Q: What does r²SCAN+D3(BJ) give for a neutral Cs vacancy in Cs₂PtCl₆ [Fm3̄m] (36-atom cell, μ_i = μ_i(pure element)) (remark: doubtful: it includes the strain energy of another functional's geometry)?
A: The E_form is 6.38 eV.

Q: What does r2SCAN give for a Nb-for-Ta substitution in a sheet of TaMoSe₄ (doped with 25% niobium) (remark: doubtful)?
A: The electronic DOS in a window of about ±0.4 eV centered on the Fermi energy is 0.460 states/eV per atom.

Task: estimate the PBE result for In₄GaAs₅ [Imm2] (remark: doubtful: it includes the strain energy of another functional's geometry).
Answer: ΔH_f -0.24 eV atom⁻¹

Q: What does r²SCAN+rVV10 give for a sheet of TaMo₂S₅Se [Cm] (2-layer) (remark: doubtful)?
A: The workfunction is 6.05 eV.

Q: What does PBE give for a sheet of GaSe?
A: The E_vac − E_CBM is 4.01 eV.

Q: What does PBEsol give for the (11-20) surface of ScYAlN3 [P3m1] (4.7 Å film) (remark: doubtful: it includes the strain energy of another functional's geometry)?
A: The surface energy γ is 2.59 J m⁻².

Q: What does HSEsol give for zinc-blende CuCl(110) (thickness t = 17.3 Å) (remark: doubtful: the cells may differ in a second way, such as a distortion that only some of them made, so their differences needn't come from the stated change)?
A: The E_vac − E_CBM is 3.71 eV.

Q: What does PBEsol give for a Si-for-Ga substitution in CuAu-type CuGaSe₂ (substituted fraction x = 1/8)?
A: The lattice constant a is 3.943 angstrom, the lattice constant c is 5.543 angstrom, the ⟨d_NN⟩ (dopant site, 4-fold coordination) is 2.374 angstrom and the atomic volume change ΔΩ/Ω_0 is 0.275 %.

Q: What does SevenNet-0 (machine-learned potential) give for a F-for-O substitution in thenardite (Na₂SO₄) (substituted fraction x = 1/16)?
A: The ΔE_sub is 0.54 eV.

Q: What does PBEsol give for Zr₆CN₅ [P3̄m1]?
A: The ΔH_f is -1.81 eV atom⁻¹.

Task: estimate the HSE06 result for the (110) surface of CaB6 [Pm-3m] (14.7 Å film).
Answer: computed E_g 0.00 eV
As measured, bulk CaB6 (Pm-3m) has a band gap of 1.0 eV.

Q: What does r²SCAN+rVV10 give for SnGe(100) [C2/m] (thickness t = 10.7 Å) (remark: doubtful)?
A: The electronic DOS in a window of about ±0.2 eV centered on the Fermi energy is 0.342 states/eV per atom.

Task: estimate the rev-vdW-DF2 result for a sheet of CrFeBr₆ [R3] (2-layer) (remark: not the ground state).
Answer: max. atomic spin moment m_s 3.740 μ_B

Q: What does LDA give for a neutral Cl vacancy (next to 1 Cd and 2 Zn) in Zn₃CdCl₈ [R3̄m] (24-atom cell, μ_i = μ_i(pure element)) (remark: doubtful: a missing or small moment may come from starting with too little spin, or none)?
A: The E_form is 4.26 eV.

Q: What does PBEsol give for a H-for-C substitution (next to 4 Nb and 2 Ta) in TaNb₃C₄ [C2/m] (doped with 25% hydrogen)?
A: The electronic DOS in a window of about ±0.4 eV centered on the Fermi energy is 0.310 states/eV per atom.

Q: What does PBEsol give for a neutral Zn vacancy in Mg₂CdZnO₄ [P3m1] (32 atoms per supercell)?
A: The total magnetic moment per cell is 2 μ_B and the max. atomic spin moment m_s is 0.353 μ_B.